Computed values

1. Cu4Hg2Sn in No. 63: a learned potential, quasi-harmonic to first order, on a structure that the potential relaxed and DFT didn't average linear thermal expansion coefficient at 300 K (machine-learning potential) 17.5 ppm/°C, thermodynamic Grüneisen parameter at 300 K computed with a machine-learned interatomic potential 2.08, (∂P/∂T)_V at 300 K from a machine-learned interatomic potential 4.95 MPa/K, lattice thermal expansion coefficient (1/a)(da/dT) at 300 K with an ML potential 14.7 ppm/°C, MLIP-predicted axial thermal expansion coefficient α_b at 300 K 17.8 ppm/°C, axial thermal expansivity (1/c)(dc/dT) at 300 K from an ML potential 19.9 ppm/°C
2. BBeGaO4 in No. 146: a learned potential, quasi-harmonic to first order, on a structure that the potential relaxed and DFT didn't average linear thermal expansion coefficient at 300 K (machine-learning potential) 2.2 ppm/°C, mean linear thermal expansion coefficient from 300 to 1000 K predicted by a machine-learning potential 4.4 ppm/°C, thermodynamic Grüneisen parameter at 300 K computed with a machine-learned interatomic potential 0.50, (∂P/∂T)_V at 300 K from a machine-learned interatomic potential 1.31 MPa/K, lattice thermal expansion coefficient (1/a)(da/dT) at 300 K with an ML potential 1.9 ppm/°C, MLIP-predicted axial thermal expansion coefficient α_b at 300 K 1.9 ppm/°C
3. CuInMn2Te4 in No. 121: a learned potential, quasi-harmonic to first order, on a structure that the potential relaxed and DFT didn't average linear thermal expansion coefficient at 300 K (machine-learning potential) 5.8 ppm/°C, mean linear thermal expansion coefficient from 300 to 1000 K predicted by a machine-learning potential 6.2 ppm/°C, thermodynamic Grüneisen parameter at 300 K computed with a machine-learned interatomic potential 0.62, (∂P/∂T)_V at 300 K from a machine-learned interatomic potential 0.80 MPa/K, lattice thermal expansion coefficient (1/a)(da/dT) at 300 K with an ML potential 7.7 ppm/°C, MLIP-predicted axial thermal expansion coefficient α_b at 300 K 7.7 ppm/°C
4. BiMg23Sr6 in No. 225: a learned potential, quasi-harmonic to first order, on a structure that the potential relaxed and DFT didn't average linear thermal expansion coefficient at 300 K (machine-learning potential) 21.1 ppm/°C, thermodynamic Grüneisen parameter at 300 K computed with a machine-learned interatomic potential 1.29, (∂P/∂T)_V at 300 K from a machine-learned interatomic potential 1.82 MPa/K, lattice thermal expansion coefficient (1/a)(da/dT) at 300 K with an ML potential 21.1 ppm/°C, MLIP-predicted axial thermal expansion coefficient α_b at 300 K 21.1 ppm/°C, axial thermal expansivity (1/c)(dc/dT) at 300 K from an ML potential 21.1 ppm/°C
5. As2Si5 in No. 63: a learned potential, quasi-harmonic to first order, on a structure that the potential relaxed and DFT didn't average linear thermal expansion coefficient at 300 K (machine-learning potential) 3.3 ppm/°C, mean linear thermal expansion coefficient from 300 to 1000 K predicted by a machine-learning potential 4.1 ppm/°C, thermodynamic Grüneisen parameter at 300 K computed with a machine-learned interatomic potential 0.33, (∂P/∂T)_V at 300 K from a machine-learned interatomic potential 0.54 MPa/K, lattice thermal expansion coefficient (1/a)(da/dT) at 300 K with an ML potential 2.5 ppm/°C, MLIP-predicted axial thermal expansion coefficient α_b at 300 K 3.8 ppm/°C
6. MgB2S4 in Imma: a learned potential, quasi-harmonic to first order, on a structure that the potential relaxed and DFT didn't average linear thermal expansion coefficient at 300 K (machine-learning potential) 4.1 ppm/°C, mean linear thermal expansion coefficient from 300 to 1000 K predicted by a machine-learning potential 5.5 ppm/°C, thermodynamic Grüneisen parameter at 300 K computed with a machine-learned interatomic potential 0.38, (∂P/∂T)_V at 300 K from a machine-learned interatomic potential 0.64 MPa/K, lattice thermal expansion coefficient (1/a)(da/dT) at 300 K with an ML potential 5.0 ppm/°C, MLIP-predicted axial thermal expansion coefficient α_b at 300 K 3.9 ppm/°C
7. Al4O7Sr in No. 15: a learned potential, quasi-harmonic to first order, on a structure that the potential relaxed and DFT didn't average linear thermal expansion coefficient at 300 K (machine-learning potential) 2.9 ppm/°C, mean linear thermal expansion coefficient from 300 to 1000 K predicted by a machine-learning potential 4.4 ppm/°C, thermodynamic Grüneisen parameter at 300 K computed with a machine-learned interatomic potential 0.47, (∂P/∂T)_V at 300 K from a machine-learned interatomic potential 1.00 MPa/K
8. Fe3GaTi4 in No. 229: a learned potential, quasi-harmonic to first order, on a structure that the potential relaxed and DFT didn't average linear thermal expansion coefficient at 300 K (machine-learning potential) 10.0 ppm/°C, mean linear thermal expansion coefficient from 300 to 1000 K predicted by a machine-learning potential 10.7 ppm/°C, thermodynamic Grüneisen parameter at 300 K computed with a machine-learned interatomic potential 1.62, (∂P/∂T)_V at 300 K from a machine-learned interatomic potential 4.42 MPa/K, lattice thermal expansion coefficient (1/a)(da/dT) at 300 K with an ML potential 10.0 ppm/°C, MLIP-predicted axial thermal expansion coefficient α_b at 300 K 10.0 ppm/°C
9. β-B2HfO5: a learned potential, quasi-harmonic to first order, on a structure that the potential relaxed and DFT didn't average linear thermal expansion coefficient at 300 K (machine-learning potential) 3.8 ppm/°C, mean linear thermal expansion coefficient from 300 to 1000 K predicted by a machine-learning potential 5.5 ppm/°C, thermodynamic Grüneisen parameter at 300 K computed with a machine-learned interatomic potential 1.03, (∂P/∂T)_V at 300 K from a machine-learned interatomic potential 2.72 MPa/K
10. ordered Mg0.5Cd0.5Ni in No. 225: a learned potential, quasi-harmonic to first order, on a structure that the potential relaxed and DFT didn't average linear thermal expansion coefficient at 300 K (machine-learning potential) 16.0 ppm/°C, mean linear thermal expansion coefficient from 300 to 1000 K predicted by a machine-learning potential 16.7 ppm/°C, thermodynamic Grüneisen parameter at 300 K computed with a machine-learned interatomic potential 1.88, (∂P/∂T)_V at 300 K from a machine-learned interatomic potential 5.11 MPa/K, lattice thermal expansion coefficient (1/a)(da/dT) at 300 K with an ML potential 16.0 ppm/°C, MLIP-predicted axial thermal expansion coefficient α_b at 300 K 16.0 ppm/°C
11. Al2O3 in No. 12: a learned potential, quasi-harmonic to first order, on a structure that the potential relaxed and DFT didn't average linear thermal expansion coefficient at 300 K (machine-learning potential) 4.1 ppm/°C, mean linear thermal expansion coefficient from 300 to 1000 K predicted by a machine-learning potential 6.0 ppm/°C, thermodynamic Grüneisen parameter at 300 K computed with a machine-learned interatomic potential 0.90, (∂P/∂T)_V at 300 K from a machine-learned interatomic potential 2.52 MPa/K; vs experimental value: Al2O3 (alpha, R-3c): linear thermal expansion coefficient = 8.5 10⁻⁶/K (polycrystal); Al2O3 (phase not stated): Grüneisen parameter = 1.3
12. BO3Tb in No. 15: a learned potential, quasi-harmonic to first order, on a structure that the potential relaxed and DFT didn't average linear thermal expansion coefficient at 300 K (machine-learning potential) 6.2 ppm/°C, mean linear thermal expansion coefficient from 300 to 1000 K predicted by a machine-learning potential 7.6 ppm/°C, thermodynamic Grüneisen parameter at 300 K computed with a machine-learned interatomic potential 1.31, (∂P/∂T)_V at 300 K from a machine-learned interatomic potential 3.11 MPa/K
13. Cr3Tc2C4 in R3m: a learned potential, quasi-harmonic to first order, on a structure that the potential relaxed and DFT didn't average linear thermal expansion coefficient at 300 K (machine-learning potential) 5.0 ppm/°C, mean linear thermal expansion coefficient from 300 to 1000 K predicted by a machine-learning potential 6.3 ppm/°C, thermodynamic Grüneisen parameter at 300 K computed with a machine-learned interatomic potential 1.54, (∂P/∂T)_V at 300 K from a machine-learned interatomic potential 4.78 MPa/K, lattice thermal expansion coefficient (1/a)(da/dT) at 300 K with an ML potential 5.3 ppm/°C, MLIP-predicted axial thermal expansion coefficient α_b at 300 K 5.3 ppm/°C
14. F8Rb6Sr in No. 225: a learned potential, quasi-harmonic to first order, on a structure that the potential relaxed and DFT didn't average linear thermal expansion coefficient at 300 K (machine-learning potential) 27.9 ppm/°C, thermodynamic Grüneisen parameter at 300 K computed with a machine-learned interatomic potential 1.34, (∂P/∂T)_V at 300 K from a machine-learned interatomic potential 2.25 MPa/K, lattice thermal expansion coefficient (1/a)(da/dT) at 300 K with an ML potential 27.9 ppm/°C, MLIP-predicted axial thermal expansion coefficient α_b at 300 K 27.9 ppm/°C, axial thermal expansivity (1/c)(dc/dT) at 300 K from an ML potential 27.9 ppm/°C
15. NiTi in No. 227: a learned potential, quasi-harmonic to first order, on a structure that the potential relaxed and DFT didn't average linear thermal expansion coefficient at 300 K (machine-learning potential) 9.7 ppm/°C, mean linear thermal expansion coefficient from 300 to 1000 K predicted by a machine-learning potential 10.3 ppm/°C, thermodynamic Grüneisen parameter at 300 K computed with a machine-learned interatomic potential 1.61, (∂P/∂T)_V at 300 K from a machine-learned interatomic potential 4.48 MPa/K, lattice thermal expansion coefficient (1/a)(da/dT) at 300 K with an ML potential 9.7 ppm/°C, MLIP-predicted axial thermal expansion coefficient α_b at 300 K 9.7 ppm/°C; vs experimental value: NiTi (phase not stated): linear thermal expansion coefficient = 6.6 10⁻⁶/K (martensite phase); NiTi (B2 austenite, Pm-3m): linear thermal expansion coefficient = 10 10⁻⁶/K
16. Al5Cu6Mn13Te24 in No. 21: a learned potential, quasi-harmonic to first order, on a structure that the potential relaxed and DFT didn't average linear thermal expansion coefficient at 300 K (machine-learning potential) 5.7 ppm/°C, mean linear thermal expansion coefficient from 300 to 1000 K predicted by a machine-learning potential 6.2 ppm/°C, thermodynamic Grüneisen parameter at 300 K computed with a machine-learned interatomic potential 0.61, (∂P/∂T)_V at 300 K from a machine-learned interatomic potential 0.82 MPa/K, lattice thermal expansion coefficient (1/a)(da/dT) at 300 K with an ML potential 9.1 ppm/°C, MLIP-predicted axial thermal expansion coefficient α_b at 300 K 7.1 ppm/°C